formula	space group	method	result	measured
ordered Mg0.5Cd0.5Te	P3m1, No. 156	r2SCAN+rVV10 and r2SCAN	electron–LO-phonon coupling constant αe 0.442; conduction-band polaron binding energy 11 meV; m*_pol (electron) 0.15 m_0; Fröhlich coupling constant α for holes 0.998; E_bind of the hole polaron 26 meV; effective mass of the hole polaron 1.1 m_0	-
beta-Ga2O3	C2/m, No. 12	r²SCAN	εs 10.9	static permittivity = 10 (approximate)
MgAu2F8	P21/c, No. 14	r²SCAN	Mg rms displacement from equilibrium along a, ⟨u_a²⟩^(1/2), at 298 K 0.097 Å; root mean square displacement (RMSD) of Mg along the crystallographic b axis at 298 K 0.126 Å; r.m.s. amplitude of thermal vibration of Mg along the c-axis at T = 298 K 0.100 Å; Au rms displacement from equilibrium along a, ⟨u_a²⟩^(1/2), at 298 K 0.101 Å; root mean square displacement (RMSD) of Au along the crystallographic b axis at 298 K 0.112 Å; r.m.s. amplitude of thermal vibration of Au along the c-axis at T = 298 K 0.100 Å	-
Hf2C	Fd-3m, No. 227	r²SCAN	Tc (μ* = 0.10) 0.00 K; Tc (μ* = 0.16) 0.00 K	-